| Compound | System | Functional | Remark | Reaction energy E_rxn, non-interacting separate adsorbates [eV] |
|---|---|---|---|---|
| decomposition of surface-bound CH₃CH₂OH to surface-bound CH₂CH₂OH and H on Mo(110) with 5.3 coadsorbed Br atoms per nm² | 1.12 nm² cell | rev-vdW-DF2 | not checked against measurements; the layer rearranges into a higher form than its reference, and a lower one may exist | -0.04 |
| the reaction CH3* → CH2* + H* on Al/Ir-terminated IrAl(110) precovered with 7.8 CH3 per nm² | 1.02 nm² cell | rev-vdW-DF2 | not checked against measurements | -0.28 |